Computed values

Within LDA on r²SCAN+rVV10 geometries, a free-standing (001) slab of polar orthorhombic (Pca21) HfO2 with 6 cation layers (polar axis c, positive face has 1 O swapped out for N and negative face gains an equal number of H⁺ per 26 Å² cell) (remark: not checked against measurements; rough, as the bare film leaves this phase) is found to have a total-energy change from the pristine slab per charge pair introduced at the surfaces, with NH3 as reactant and H2O as product (negative = exothermic) of 2.416 eV.